Computed values

1. non-crystalline SiO₂ carrying 4.1 OH per nm² of surface, surface O atom (bonded to 2 Si, and to Al of the adsorbate; 2.8 Å below the adsorbate-free surface's top heavy atom) beside the adsorbed product of the step O-H* + (O)2AlCl* → (O)3Al* + HCl (earlier: AlCl3 monomer binds at O-H and loses Cl as HCl, then the grafted group loses Cl as HCl to another O-H), θ = 0.69 nm⁻²: r²SCAN on r²SCAN+rVV10 geometries (remark: one small patch, and a learned potential made the glass; the surface is metastable, as it has a lower form; the product may have lower forms) Bader effective charge of oxygen in the ground state -1.66 e, net Bader charge of the core-ionized oxygen atom, core-hole charge included -0.95 e